DFT results

Crystal, Symmetry, Method, Result
HgAs2O6, P-31m, "r2SCAN, of the electrons alone, at long wavelengths", refraction index 2.086; birefringence magnitude 0.054
NiSnSe, "Pca2₁, no. 29", r²SCAN, D_calc 7.65 g/cm3; signed distance to the hull of all other phases (positive above) 15 meV per atom; E_coh per atom 3.83 eV/atom; DOS at the Fermi level 0.12 per eV per atom